Calculated properties

SiO2 etching by aqueous HF2⁻ plus NH4⁺ (cluster Si(OSiH3)3-OH, Si-O bond broken) (extra explicit H2O: 3, etchant: 1 mol/L, preassociated, mechanism: associative) was studied in LC-ωPBE-D3(BJ)/SMD//B3LYP-D4 (remark: this method missed its lab check), where its Gibbs free energy of the reactant complex relative to the separated reactants at 25 °C equals 27.7 kJ/mol, its G(TS1) − G(separated reactants) for Si–F formation at 25 °C equals 52.7 kJ/mol, its Gibbs free energy of the first intermediate (adduct) relative to the separated reactants at 25 °C equals 42.2 kJ/mol, its ΔG‡(TS2, H transfer) measured from the separated reactants at 25 °C equals 48.3 kJ/mol, its ΔG of the second intermediate vs. separated reactants (adduct, 25 °C) equals 37.7 kJ/mol and its free energy of the third transition state (Si-O bond breaking) with respect to the isolated reactants at 25 °C equals 56.2 kJ/mol.

Within r2SCAN (VASP), Y on Ru's site at the intrinsic stacking fault on (111) in Ru (Fm-3m) (relative to its site in the bulk) (remark: not checked against measurements) is found to have a site energy at 1.1 Å from the fault center (hexagonal stacking) of 0.890 eV, a relative energy of the site with local cubic stacking at a distance of 3.2 Å from the middle of the fault of 0.204 eV, a relative energy of the site with local cubic stacking at a distance of 5.4 Å from the middle of the fault of -0.111 eV and a relative energy of the site with local cubic stacking at a distance of 9.8 Å from the middle of the fault of -0.023 eV.

the Al(001)/P4mm-PbTiO3(001)/Al(001) junction in short circuit (17 cation planes thick, ending in TiO2, fcc Al strained to fit the film, abrupt single-domain model) was studied in spin-polarized r2SCAN+rVV10 on geometries relaxed without spin (remark: the same calculation in HSE06 missed its lab check; sensitive to the k-mesh; carriers spilled into the film in r2SCAN+rVV10, so barriers and fields reflect a pinned band edge, not the interface), where its φBn at the interface where P points from the electrode into the film equals -0.09 eV, its electron injection barrier at the electrode to which the polarization points equals -0.20 eV, its p-type Schottky barrier with polarisation pointing away from the interface equals 2.07 eV and its EF − EV at the interface that the polarisation points towards equals 2.18 eV.

Within ωB97M-V/C-PCM//B3LYP-D4, Si-C bond breaking by F⁻ in the water-solvated Si(OH)F2-CH3 cluster model of a low-dielectric-constant organosilicate (associative pathway, 3 additional explicit waters, etchant concentration 1 mol/L) (remark: this method missed its lab check) is found to have an effective activation Gibbs energy at 25 °C (maximum rise above the lowest preceding minimum, reactants included) of 143.3 kJ/mol and a log10 of the Eyring rate constant per bond (s⁻¹) at 25 °C and 1 M etchant of -12.3.

the gas-phase dissociative electron attachment e⁻ + Si(NMe2)(OMe)3 → Si(OMe)3 + NMe2⁻ was studied in r2SCAN-D4//ωB97X-D3(BJ) (remark: not checked against measurements), where its 0 K thermochemical threshold energy equals 3.59 eV.

Within GGA-PBEsol, the Σ7 (321)[-111] symmetric tilt grain boundary in fcc Al (remark: the same calculation in r2SCAN missed its lab check) is found to have a grain boundary energy per unit area of 0.542 J/m².

Within r2SCAN+rVV10, Cl* on clean Ge(100) (asymmetric-dimer p(2×2) phase) (0.78 adsorbates per nm²) is found to have a shortest Cl(adsorbate)-Ge(surface) bond length of 2.19 Å.

As substituting for Al (As_Al) in zinc-blende AlP (BTE-RTA at 300 K, neutral defect density of 1e20 cm^-3) was studied in HSE06 (partly with r2SCAN force constants) + T-matrix and Boltzmann transport (remark: the same calculation in r2SCAN missed its lab check; from a small supercell, whose images affect the defect strongly), where its frequency below which phonons contribute 50% of κL equals 3.9 THz and its phonon MFP at 50% thermal conductivity accumulation equals 58 nm.